compound & case & method & remark & lg(k/s⁻¹) for the reaction starting from the adsorbed state, 250 °C \\
\hline
β-Si3N4(0001) surface terminated with 6.0 OH nm⁻² and 6.0 NH nm⁻² & reaction N-H* + Hf(NMe2)4 → N-Hf(NMe2)3* + HNMe2 (Hf(NMe2)4 = tetrakis(dimethylamido)hafnium), surface cell area 1.50 nm², p = 10 Pa & transition-state theory on ωB97M-V//r2SCAN+rVV10 & r2SCAN+rVV10 missed its lab check on sticking probabilities; an upper limit; from a constrained structure, not a true saddle; the slab has a lower form; with estimated vibrations & 7.6 \\